Simulation summary

Within HSE06, H_i near the a-Al2O3/a-SiO2 interface (0.3 Å deep in the amorphous SiO2 measured from interface #2, number of bonds: 1 to O for charge +1 e, 1 to Al for charge -1 e) (remark: one site in one model; a metastable level; the H stays a proton, with its electrons on the stack's own atoms; this method missed its lab check; includes rebonding) is found to have a vertical trap level E_T − E_V(a-Al2O3) for charge 0 → -1 of 5.88 eV, a Franck-Condon relaxation energy in charge state -1 after the vertical transition from 0 of 3.28 eV, a vertical trap level E_T − E_V(a-Al2O3) for charge -1 → 0 of 0.10 eV, a Franck-Condon relaxation energy in charge state 0 after the vertical transition from -1 of 2.50 eV and a 1D configuration coordinate offset ΔQ, charge states 0/-1 of 12.6 amu^½ Å.